Simulation summary

1. Pd₁₂GaSb₃ in P4/mmm: DFT (r2SCAN) atomic volume 15.8 Å³ per atom
2. Y₂MgCo₉ in R3m: DFT (r2SCAN) atomic volume 14.1 Å³ per atom